{"formula": "In₃Ga₃P₄As₂", "sg": "P3m1", "xc": "PET-MAD-S 1.6+D3(BJ) (machine-learned potential)", "ΔHf [eV per atom]": -0.38}